Formula	Symmetry	System	Functional	Remark	Result
α-cristobalite SiO2(101) slab bearing 4.9 single silanols (≡Si-OH) per square nanometer of surface	-	band of the Hf-O stretch of OH bonded to Hf (mixed with the motion of the slab's own bonds; Hf-O stretch of O bonded to Hf and Si; 2 modes per cell) at the reacting site after the step O-Hf(C5H5)2Cl* + H2O → O-Hf(C5H5)2(OH)* + HCl (earlier: HfCp2Cl2 binds at O-H and loses Cl as HCl), 1.6 nm² per periodic cell	rev-vdW-DF2	the product may have lower forms	mean length of the stretching bonds 2.020 Å
HfZrO4 (hafnium zirconate)	Pc	Y_Zr-N_O pair, chemically ordered alloy, most stable configuration at every charge state	HSE06	not checked against measurements	change in formation energy at a hydrostatic volume change of -1.5% (charge +2, Fermi level at the valence band top) 236 meV; change in formation energy at a hydrostatic volume change of +1.5% (charge +2, Fermi level at the valence band top) -240 meV; change in formation energy at -2% biaxial strain in the (001) plane (charge +2, Fermi level at the valence band top) 482 meV; change in formation energy at +2% biaxial strain in the (001) plane (charge +2, Fermi level at the valence band top) -504 meV; change in formation energy at -1% strain under uniaxial stress along [100] (charge +2, Fermi level at the valence band top) 51 meV; change in formation energy at +1% strain under uniaxial stress along [100] (charge +2, Fermi level at the valence band top) -51 meV
amorphous In-Ga-Zn-O (In:Ga:Zn = 2:3:1)	-	O atom (neighbours Ga at 1.86 Å (which has 4 O), Ga at 1.91 Å (4 O), In at 2.10 Å (5 O); 1.48 Å from the defect) at an O vacancy (charge +2; the missing O was bonded to 1 In and 2 Ga; nearest metals Ga at 1.9 Å, In at 2.0 Å, Ga at 2.2 Å, In at 2.9 Å and Ga at 3.6 Å)	LAK on r2SCAN geometries	such values missed their lab check; a learned potential made the glass; includes a lasting rearrangement of the glass	quadrupole coupling C_Q of ¹⁷O 3.93 MHz; field-gradient asymmetry η 0.41
monoclinic hafnium(IV) oxide	-	Cu_i-Zr_Hf pair, charge +2, spin 1/2, about C1 symmetry, nucleus: O with 1 Cu at 1.91 Å, 2 Hf at 2.15 to 2.18 Å and 1 Zr at 2.23 Å, 1.91 Å from the atom with the most spin	HSE06	-	isotropic ¹⁷O hyperfine coupling a -40.0 MHz; axial ¹⁷O hyperfine coupling b (A∥ = a + 2b) -16.3 MHz; net spin on the atom (in its Voronoi cell) 0.090 electrons; net s spin on the atom (in its PAW sphere) 0.005 electrons; net p spin on the atom (in its PAW sphere) 0.077 electrons
a-In-Zn-O (cation ratio In:Zn = 1:2)	-	In atom (bonded to 6 O; 2.18 Å from the defect) at an O vacancy holding one H (charge +1; as H on metal; the missing O was bonded to 2 In and 2 Zn; nearest metals Zn at 1.9 Å, In at 2.1 Å, In at 2.2 Å, Zn at 2.7 Å and Zn at 3.4 Å)	LAK on r2SCAN geometries	such values missed their lab check, which had only other elements; a learned potential made the glass; includes a lasting rearrangement of the glass	quadrupole coupling C_Q of ¹¹⁵In 167 MHz
(10-10) surface of AlN with one OH group bonded to each outermost aluminum and one hydrogen atom to each outermost nitrogen	-	band of the Al-O stretch of OH bonded to Al (mixed with the bend of OH bonded to Al; motion of the slab's own bonds; 4 modes per cell) at the reacting site before the step O-H* + MoO2Cl2 → O-MoO2Cl* + HCl, 0.9 nm² per periodic cell	r2SCAN+rVV10	not checked against measurements	infrared intensity (per cell, field normal to the surface) 280 km/mol
β-Si3N4(0001) with 6.0 NH2 and 6.0 NH per nm²	-	etch step (*N)2(*NH)SiF + HF(g) + H2O(g) → (*N)(*NH)SiF2 + *NH + H2O(g) (HF breaking the Si-N back bond (to *N), with H2O as the proton's relay), 1.50 nm² cell	r2SCAN+rVV10	this method missed its lab check on barriers; a barrierless path may exist; a better way to the gas may need less; a higher saddle may lie on the way; the saddle covers only a later part of the step	overall barrier (largest rise from any state to a later one, desorption included) 1.45 eV
inward diffusion of H at the ferromagnetic Ni(111) surface	-	the most weakly bound atom of an adsorbed layer of 14.7 H atoms/nm² (7 per cell), with the others left on the surface, from its most stable site on the surface to that up to 2.15 Å deep	RPBE on rescaled rev-vdW-DF2 geometries	not checked against measurements; the saddle leads to a state with another adatom moved	overall barrier (without zero-point energy) 0.63 eV